Calculated properties

Calculations on Ag2FBr (Amm2) with DFT-PBEsol (remark: doubtful: the cell's symmetry or starting geometry may have kept it from a lower structure) yield a lattice constant a of 3.737 Å, a lattice constant b of 3.515 Å, a lattice constant c of 11.50 Å, a density of 6.917 g/cm³, a mean distance to the nearest neighbour of 2.587 Å and a shortest distance from F to its first shell of neighbours of 2.563 Å.